According to DFT-PBEsol, Sr4In2N in I41/amd, No. 141 has a DOS within ~0.4 eV of E_F of 0.474 states/eV per atom.